First-principles data

With r2SCAN, we obtain for CuV₃O₈ in Cm an electrons per atom (filled shells, Cu 3d) of 9.4, a band centre from the Fermi level (filled shells, Cu 3d) of -2.05 eV, an electrons per atom (filled shells, V 3d) of 2.9, a band centre from the Fermi level (filled shells, V 3d) of -5.23 eV, an electrons per atom (filled shells, O 2p) of 4.8 and a band centre from the Fermi level (filled shells, O 2p) of -4.67 eV.